* gas-phase dissociative ionization e⁻ + InMe(dmp) → In(dmp)⁺ + CH3 + 2 e⁻, dmp: 3-dimethylaminopropyl: B2GP-PLYP-D3(BJ)//ωB97X-D3(BJ) (remark: not checked against measurements) thermochemical threshold energy at 0 K 7.42 eV
* amorphous Ga2O3, O atom (bonded to 4 Ga; 3.39 Å from the defect) at interstitial H (charge +1; as a hydroxyl; nearest metals Ga at 2.5 Å, Ga at 2.7 Å, Ga at 2.8 Å, Ga at 2.8 Å and Ga at 2.8 Å): DFT (r2SCAN) (remark: not checked against measurements; a learned potential made the glass; without the cell's charged background, about 0.2 eV higher per unit of positive charge; with the core hole its sign may differ) initial-state O 1s binding-energy shift (relative to its element's mean in the defect-free film) 0.07 eV, initial-state O 1s binding-energy shift (relative to the same atom without the defect) 0.38 eV
* gas-phase ion-pair formation e⁻ + InMePh → InPh⁺ + CH3⁻ + e⁻: ωB97M-V//ωB97X-D3(BJ) (remark: not checked against measurements) thermochemical threshold energy at 0 K 8.39 eV
* FeSi-type PtAl, crystal structure from r2SCAN: r2SCAN + spin-orbit coupling + Boltzmann transport with a constant relaxation time (remark: the same calculation in r2SCAN missed its lab check on Hall coefficients for a constant mean free path) ordinary weak-field Hall coefficient at 295 K (negative if electron-like) 3.46 ×10⁻¹⁰ m³/C
* polar orthorhombic (Pca21) ZrO2 with Er on 6.25% of the cation sites and compensating vacancies on 1.56% of the O sites, (001) film at -2% biaxial strain, one quasi-random Zr30Er2O63 cell, single domain, axis 1 the long one and 3 along the polarization as counted from fluorite: DFT (PBEsol) (remark: not checked against measurements) piezoelectric constant e31 -0.32 C/m², piezoelectric constant e32 -1.82 C/m², piezoelectric constant e15 0.03 C/m², piezoelectric constant e24 0.89 C/m²
* a Si dangling bond (backed by two N and one O) with added O near the interface of Si4O5N2 on Si(001), 1.9 Å into the amorphous Si4O5N2 from interface 1: HISS (remark: one site in one model; the site was built around H, so may be tight; a lower structure may be missing; the passivant also bonds to other atoms; not checked against measurements) binding energy (positive if bound) relative to a free O atom (charge -1 before and after) 7.92 eV, binding energy (positive if bound) relative to a free O atom (Fermi level at the VBM of Si) 4.65 eV, binding energy (positive if bound) relative to a free O atom (Fermi level at mid-gap of Si) 6.06 eV, binding energy (positive if bound) relative to a free O atom (Fermi level at the CBM of Si) 7.35 eV
* 180° domain wall on the (110) plane in tetragonal PbTiO3, with a and b clamped to SrTiO3: DFT (r2SCAN) (remark: not checked against measurements) wall energy 211.6 mJ/m², barrier for the whole wall to move one step 161.4 mJ/m², change in polarization across the wall 207.1 μC/cm²
* Si(111), with one H on each top Si atom, then modified (H replaced by Cl: 0.9 per nm²), recoil ejection of SiCl from the surface, kick along the outward normal to the group SiCl as a whole, which has 3 Si-Si bonds to the surface and whose Si lies 2.09 Å below the highest atom, 1.15 nm² cell at 0 K: DFT (r2SCAN) mean length of its Si-Si bonds to the surface (before the kick) 2.35 Å, Si-Cl bond length within the group (before the kick) 2.09 Å, total Bader charge of the group (before the kick) -0.29 e